DFT results

| Compound | Space group | Case | Theory | Ionisation energy [eV] |
|---|---|---|---|---|
| (100) barium metatantalate surface | Pbam, No. 55 | thickness t = 9.1 Å | DFT-PBE | 5.84 |
| lime (CaO) | - | (001)-oriented surface, thickness t = 9.6 Å | DFT-PBEsol | 4.09 |
| (11-20) Pb₃Sn₂SSe₄ surface | R3m, No. 160 | thickness t = 8.5 Å | DFT-PBEsol | 4.49 |
| (001) potassium tetrathioantimonate surface | I-43m, No. 217 | thickness t = 19.2 Å | PW91 | 5.52 |